When Y2Fe8SiGe (Immm) is calculated with PBEsol, the magnetization M is 1.18 μB/atom.
We ran MACE-MPA-0 (machine-learned potential) on Mn4Pd4Ni (I4/mmm) and found that its bulk elastic modulus is 107 GPa.
We ran r2SCAN+D3(BJ) on ordered GaTe0.5Se0.5 (P63mc) ((0001)-plane biaxial strain: +1.6%) and found that its lattice constant a is 3.980 Å, its cell length c is 16.36 Å, its ρ is 5.119 g/cm^3, its avg. NN distance r_NN is 2.506 Å, its shortest Te–neighbor distance in the first coordination shell is 2.635 Å and its largest Te–ligand distance in the first coordination shell is 2.635 Å.
We ran GFN1-xTB (tight binding) on BAl3P3As (P3m1) (remark: without LO-TO splitting) and found that its highest Γ-point phonon frequency is 640 1/cm.